Calculated properties

Calculations on NaI (P63/mmc, #194) with r2SCAN+D4 yield an enthalpy of formation of -1.6 eV/atom. Experimentally, NaI (Fm-3m) has a formation enthalpy of -288 kJ/mol (298 K).

Calculations on Bi4Te3SSe2 (Pm, #6) (under uniaxial strain of -3% in the [001] direction, other dimensions fixed) with PBE+D3(BJ) yield an energy difference ΔE with respect to the unstrained lattice of 4.558 meV/atom and a uniaxial stress (tension positive) of -1.689 GPa.